## single Sr atom on freestanding 1T-TiS2 monolayer with one S vacancy in the top S layer, relaxed adsorption geometry, approach from above
r²SCAN+rVV10 results
remark: this method missed its lab check
atom height above the monolayer mid-plane: 2.27 Å

## one F atom on free-standing monolayer h-BN with a Stone–Wales defect, upper-side approach, landing configuration, relaxed defect asymmetric between its two faces
r²SCAN+rVV10 results
remark: the atom heals the defect
elevation above the sheet's mid-plane: 1.99 Å
Bader charge on F: -0.85 e
magnetic moment on F within the projector augmented-wave sphere: 0.06 μB
closest F···B contact distance between guest and sheet: 1.37 Å
maximum atomic displacement in the sheet: 1.63 Å
total spin magnetic moment: 1 μB

## single Ta atom on free-standing 1L 1H-MoS2 with one S vacancy in the upper face at ε = +4% (biaxial tension), landing site for approach from below
r²SCAN+rVV10 results
remark: this method missed its lab check
atom height above the monolayer mid-plane: -1.75 Å

## single Ti atom on free-standing 1L 1H-MoS2 with one S vacancy in the upper face at ε = +4% (biaxial tension), TS for passing through the sheet
r²SCAN+rVV10 results
atom height above the monolayer mid-plane: 0.75 Å
Bader charge of Ti: 1.38 e
Hirshfeld magnetic moment of Ti: 0.22 μB
total magnetic moment: 0.0 μB
nearest-neighbour Ti–S distance: 2.40 Å
nearest-neighbour Ti–Mo distance: 2.53 Å

## Sc adatom on a free-standing h-BN monolayer with a 21.8° 5-7 grain boundary with N-N bonds, relaxed adsorption geometry, approach from above
r²SCAN+rVV10 results
remark: this method missed its lab check
atom height above the monolayer mid-plane: 2.11 Å